{"compound": "ZrCu2As2", "space_group": "P-3m1", "system": "H(i) defect", "method": "DFT (r2SCAN)", "binding energy of a single interstitial H atom [eV]": -1.26, "relaxation volume of one H interstitial [Å3]": 3.6, "change in the cell's net magnetic moment due to a single hydrogen interstitial [μ_B]": 0.00}
{"compound": "DyMo2Ga4", "space_group": "I4/mmm", "system": "interstitial H", "method": "DFT (r2SCAN)", "remark": "4f moments left out", "binding energy of a single interstitial H atom [eV]": -0.48, "relaxation volume of one H interstitial [Å3]": 3.0, "change in the cell's net magnetic moment due to a single hydrogen interstitial [μ_B]": 0.00}
{"compound": "Gd2Ni2Pb", "space_group": "Cmmm", "system": "H(i) defect", "method": "DFT (r2SCAN)", "binding energy of a single interstitial H atom [eV]": 0.50, "relaxation volume of one H interstitial [Å3]": 1.6, "change in the cell's net magnetic moment due to a single hydrogen interstitial [μ_B]": 0.04}
{"compound": "NdPt2Ge2", "space_group": "P4/nmm", "system": "H(i) defect", "method": "DFT (r2SCAN)", "remark": "4f moments left out", "binding energy of a single interstitial H atom [eV]": -0.31, "relaxation volume of one H interstitial [Å3]": 2.6, "change in the cell's net magnetic moment due to a single hydrogen interstitial [μ_B]": 0.00}
{"compound": "NdOsSi3", "space_group": "I4mm", "system": "interstitial H", "method": "DFT (r2SCAN)", "remark": "4f moments left out", "binding energy of a single interstitial H atom [eV]": -0.36, "relaxation volume of one H interstitial [Å3]": 3.2, "change in the cell's net magnetic moment due to a single hydrogen interstitial [μ_B]": 0.00}
{"compound": "CaCu5-type LaCu5", "system": "H(i) defect", "method": "DFT (r2SCAN)", "binding energy of a single interstitial H atom [eV]": 0.20, "relaxation volume of one H interstitial [Å3]": 2.4, "change in the cell's net magnetic moment due to a single hydrogen interstitial [μ_B]": 0.00}
{"compound": "Ba3MgAl8", "space_group": "P4/mmm", "system": "interstitial H", "method": "DFT (r2SCAN)", "binding energy of a single interstitial H atom [eV]": 0.74, "relaxation volume of one H interstitial [Å3]": -8.7}
{"compound": "LaPd", "space_group": "Pnma", "system": "H(i) defect", "method": "DFT (r2SCAN)", "binding energy of a single interstitial H atom [eV]": 0.52, "relaxation volume of one H interstitial [Å3]": 3.2, "change in the cell's net magnetic moment due to a single hydrogen interstitial [μ_B]": 0.00}
{"compound": "SrV2Al20", "space_group": "Fd-3m", "system": "H(i) defect", "method": "DFT (r2SCAN)", "binding energy of a single interstitial H atom [eV]": -0.40, "relaxation volume of one H interstitial [Å3]": 3.4, "change in the cell's net magnetic moment due to a single hydrogen interstitial [μ_B]": 0.00}
{"compound": "C14 HfAl2", "space_group": "P63/mmc", "system": "interstitial H", "method": "DFT (r2SCAN)", "binding energy of a single interstitial H atom [eV]": -0.40, "relaxation volume of one H interstitial [Å3]": 3.0, "change in the cell's net magnetic moment due to a single hydrogen interstitial [μ_B]": 0.00}
{"compound": "D023-ZrGa3", "system": "H(i) defect", "method": "DFT (r2SCAN)", "binding energy of a single interstitial H atom [eV]": -0.75, "relaxation volume of one H interstitial [Å3]": 3.5, "change in the cell's net magnetic moment due to a single hydrogen interstitial [μ_B]": 0.00}
{"compound": "CaPd6Sb", "space_group": "Fm-3m", "system": "H(i) defect", "method": "DFT (r2SCAN)", "binding energy of a single interstitial H atom [eV]": 0.26, "relaxation volume of one H interstitial [Å3]": 2.4, "change in the cell's net magnetic moment due to a single hydrogen interstitial [μ_B]": 0.00}
{"compound": "δ-lithium aluminate", "system": "H(i) defect", "method": "DFT (r2SCAN)", "binding energy of a single interstitial H atom [eV]": -3.90, "relaxation volume of one H interstitial [Å3]": 20.1, "change in the cell's net magnetic moment due to a single hydrogen interstitial [μ_B]": 1}
{"compound": "ReAl12", "space_group": "Im-3", "system": "H(i) defect", "method": "DFT (r2SCAN)", "binding energy of a single interstitial H atom [eV]": -0.62, "relaxation volume of one H interstitial [Å3]": 2.6, "change in the cell's net magnetic moment due to a single hydrogen interstitial [μ_B]": 0.00}
{"compound": "LaNdAl6", "space_group": "P-6m2", "system": "H(i) defect", "method": "DFT (r2SCAN)", "remark": "4f moments left out", "binding energy of a single interstitial H atom [eV]": 0.09, "relaxation volume of one H interstitial [Å3]": 0.3, "change in the cell's net magnetic moment due to a single hydrogen interstitial [μ_B]": 0.00}
{"compound": "Ac2Pt", "space_group": "Fd-3m", "system": "H(i) defect", "method": "DFT (r2SCAN)", "binding energy of a single interstitial H atom [eV]": 0.98, "relaxation volume of one H interstitial [Å3]": -8.9, "change in the cell's net magnetic moment due to a single hydrogen interstitial [μ_B]": 0.63}